DFT results

When the recoil ejection of Mo from the surface of pristine Mo(110) after an uptake of 3.6 S atoms nm⁻² (single MD trajectory, 8.081 eV outward normal recoil of Mo (10 Mo-Mo, 1 Mo-S surface bonds, depth 1.68 Å below the top atom), cell area 0.84 nm², 0 K) is calculated with r2SCAN molecular dynamics, the F_restoring on Mo at t = 135.73 fs is 0.90 eV/Å, the F_restoring on Mo at t = 173.95 fs is 0.47 eV/Å and the F_restoring on Mo at t = 216.42 fs is 0.22 eV/Å.